Computed values

| Formula | Space group | Case | Theory | Result |
|---|---|---|---|---|
| SrMg2InAl | I4mm | - | PET-OMAD-S (machine-learned potential) | formation energy per atom -0.22 eV per atom |
| 3R-AgInO2 | - | -1% uniaxial strain along [11-20] | PBEsol | strain energy 0.713 meV atom⁻¹; stress along the uniaxial loading direction (positive for tension) -1.343 GPa |
| Zr2WIn | P4/mmm | - | PET-OMat-S (machine-learned potential) | c44 57.20 GPa; Poisson's ratio from the Hill-averaged bulk and shear moduli 0.309; speed of sound (longitudinal, polycrystalline) 4.353 km s⁻¹; transverse sound velocity v_t of the polycrystalline aggregate 2.289 km s⁻¹; Debye temperature Θ_D from the average sound velocity 277.5 K |
| ScPdNi4 | F-43m | -1.5% uniaxial strain along [110] | PBEsol | density of states within about 0.2 eV of the Fermi energy 1.139 states/eV per atom; strain energy 2.126 meV atom⁻¹; stress along the uniaxial loading direction (positive for tension) -3.740 GPa |